Calculated properties

C$_{4}$H$_{10}$F$_{4}$SiS$_{2}$ (P2$_{1}$/c), lattice fixed to that of C$_{4}$H$_{10}$F$_{4}$GeS$_{2}$ by HSE06+D3 -> average distance from each atom to its closest neighbor 1.287 angstrom, average nearest-neighbor distance at the 4-coordinate Si site 1.646 angstrom
Ga6AlN3As4 (Imm2), +2.25% shear strain between [010] and [001] by DFT (LDA) -> theoretical band-gap energy 0.00 eV
Ba$_{2}$GdSbO$_{6}$ (P4/mmm), P4/mmm ordering, 67% unlike pairs by DD-r2SCANH -> net magnetic moment μ 0.70 Bohr magnetons per atom
MgGaF$_{5}$ (C2/c) by hybrid DFT (HSE06) -> unit-cell edge length a 8.428 angstrom, b-axis lattice constant 6.001 angstrom, unit cell dimension c 7.461 angstrom, volumetric mass density 3.735 g/cm^3, average distance from each atom to its closest neighbor 1.874 angstrom, lattice angle β of the conventional cell 117.0 degrees
In$_{4}$GaP$_{3}$As$_{2}$ (Imm2), (001) biaxial strain, ε = +1% by hybrid DFT (HSE06) -> unit-cell edge length a 4.205 angstrom, b-axis lattice constant 21.12 angstrom, unit cell dimension c 5.788 angstrom, volumetric mass density 4.987 g/cm^3, average distance from each atom to its closest neighbor 2.510 angstrom, shortest bond length from Ga to its first coordination sphere 2.390 angstrom
MgGa2Te4 (I422), at 4 GPa by mTASK -> theoretical band-gap energy 0.28 eV
LaNiAs$_{2}$ (P4/nmm), (001) biaxial strain, ε = +1% by r2SCAN+SOC -> average DOS within approximately ±0.2 eV of the Fermi level 0.717 states/eV per atom
LaCu$_{2}$BiO$_{2}$Se$_{2}$ (P4mm) by DFT (r2SCAN) -> electron effective mass m* 0.19 m_0
Mo$_{4}$GeC$_{2}$P (P$\bar{6}$m2) by DFT (r2SCAN) -> average DOS within approximately ±0.2 eV of the Fermi level 0.615 states/eV per atom
matlockite-type CaFCl, (001) biaxial strain, ε = +2.4% by DFT (LDA) -> theoretical min. direct gap 5.431 eV
Ba$_{3}$ScFe$_{2}$O$_{9}$ (P$\bar{3}$m1) by CHGNet 0.3.0 (machine-learned potential) (remark: without LO-TO splitting) -> highest Γ-point phonon frequency 559 cm-1
Sb$_{4}$S$_{3}$ (R$\bar{3}$m) by r2SCAN+rVV10 -> unit-cell edge length a 4.024 angstrom, unit cell dimension c 39.59 angstrom, volumetric mass density 5.233 g/cm^3, average distance from each atom to its closest neighbor 2.768 angstrom